Simulation summary

HfCa4N4 [P-1], -2% biaxial strain parallel to (100) by GGA-PBEsol -> E_strain 7.013 meV atom⁻¹, mean in-plane stress (negative in compression) -3.286 GPa
Al2GaScN4 [Pm], +2.25% uniaxial deformation along [010] by GGA-PBEsol -> E_strain 4.222 meV atom⁻¹, uniaxial stress (tension positive) 5.203 GPa
Cu2FeSnSe4 [I-42m], +1.5% biaxial strain in the (001) plane by SevenNet-l3i5 (machine-learned potential) -> E_strain 1.894 meV atom⁻¹, mean in-plane stress (negative in compression) 0.857 GPa
BiCu2S3 [P21/c], +0.75% uniaxial deformation along [100] by GGA-PBEsol -> E_strain 0.126 meV atom⁻¹, uniaxial stress (tension positive) 0.284 GPa
Mo3WZrHf [R3m], +1.5% biaxial strain parallel to (0001) by PET-OMat-S (machine-learned potential) -> E_strain 7.273 meV atom⁻¹, mean in-plane stress (negative in compression) 4.207 GPa
GaInP2 [P3m1], uniaxially strained by +1.6% along [0001], zero transverse strain by DFT-LDA -> E_strain 2.830 meV atom⁻¹, uniaxial stress (tension positive) 2.617 GPa
Rh6ScC2Se2 [Pm], +2% biaxial strain parallel to (010) by GGA-PBEsol (remark: doubtful) -> E_strain 4.689 meV atom⁻¹
MgSn2O3 [P4/nmm], -1.5% biaxial strain parallel to (001) by rev-vdW-DF2 -> E_strain 5.366 meV atom⁻¹, mean in-plane stress (negative in compression) -3.129 GPa
cubic TiBaO3, -0.5% uniaxial deformation along [110] by PET-MAD-S 1.6 (machine-learned potential) -> E_strain 0.282 meV atom⁻¹, uniaxial stress (tension positive) -1.435 GPa
In6ZnGeN8 [P3m1], +3.38% shear, axes [1-100] and [0001] by GGA-PBE -> E_strain 2.736 meV atom⁻¹, shear stress 1.728 GPa
Bi2SrO6 [P-31m], +3% uniaxial deformation along [0001] by BLYP -> E_strain 2.650 meV atom⁻¹, uniaxial stress (tension positive) 1.651 GPa
Ga2InAl5Sb2As6 [Pm], -1% uniaxial deformation along [010] by MACE-MPA-0 (machine-learned potential) -> E_strain 0.602 meV atom⁻¹, uniaxial stress (tension positive) -0.760 GPa
Si3GeSn2 [I-4m2], +4.5% shear strain between [001] and [110] by MACE-MPA-0 (machine-learned potential) -> E_strain 5.597 meV atom⁻¹, shear stress 1.560 GPa
β-quartz SiO2, -1.5% uniaxial deformation along [1-100] by GGA-PBEsol -> E_strain 1.280 meV atom⁻¹, uniaxial stress (tension positive) -1.794 GPa
CoSb3 [Im-3], uniaxially strained by +1.5% along [111], zero transverse strain by MACE-MPA-0 (machine-learned potential) -> E_strain 2.581 meV atom⁻¹, uniaxial stress (tension positive) 2.293 GPa
Zn3MgS4 [P3m1], +0.75% biaxial strain parallel to (0001) by GGA-PBEsol -> E_strain 0.970 meV atom⁻¹, mean in-plane stress (negative in compression) 1.026 GPa